1. MgY$_{2}$GeSb in Pmc2$_{1}$: PET-MAD-S 1.6 (machine-learned potential) V/N 24 A^3/atom
2. HfPtSeSTe$_{2}$, two-dimensional (2D) nanosheet: PBE (remark: doubtful) work function 4.4 eV
3. (11$\bar{2}$0) InGaP$_{2}$ surface in P3m1, 8.0 Å thin film: PBEsol electron affinity (EA) 3.8 eV
4. La$_{2}$InScO$_{6}$ in R3: SevenNet-0 (machine-learned potential) E$_{f}$ -3.0 eV/atom
5. YInV$_{2}$O$_{8}$ in I$\bar{4}$: PBE+U hole eff. mass (directional harmonic avg.) 2.481 mₑ
6. PtCu$_{5}$ in Cmmm: r2SCAN a 3.692 Å, lattice parameter b 10.79 Å, c-axis length 3.675 Å
7. (100) Ga$_{3}$PSb$_{2}$ surface in I$\bar{4}$m2, 8.5 Å thin film: r2SCAN+D3(BJ) ionization potential 4.8 eV
8. (11$\bar{2}$0) Mg$_{2}$ZnS$_{3}$ surface in P$\bar{3}$m1, 3.6 Å thin film: PBE+D3 ionization potential 5.5 eV